First-principles data

monoclinic Li3IrO4 in C2/m by r2SCAN meta-GGA -> calculated least direct gap 1.03 eV
orthorhombic MgO2 in Imm2, no spin by r2SCAN+rVV10 -> density 3.04 g/cm³, cohesive energy 4.24 eV/atom; vs expt.: MgO2 (Pa-3): density 3.3 g/cm³, cohesive energy 303.6 kcal/mol (single crystal, atomization enthalpy at 298.15 K)
orthorhombic ScCuSi in Pnma by GGA-PBE -> bulk modulus 114 GPa
V2O3H(OH)2 in C2/m by r2SCAN+rVV10 -> magnetic moment 0.30 μB per atom
Ca3TlAs in Cmcm by r2SCAN meta-GGA (remark: the magnetic order is undecided) -> magnetic moment 0.17 μB per atom
cubic KPtCrF6 in F-43m by r2SCAN meta-GGA -> formation energy -2.35 eV per atom
orthorhombic Y2Hf2O7 in Cmmm by HSE06 hybrid DFT -> calculated band gap 3.51 eV
hexagonal ScHfCo6B4 in P6/mmm by r2SCAN meta-GGA -> shear modulus 149 GPa, Young's modulus 371 GPa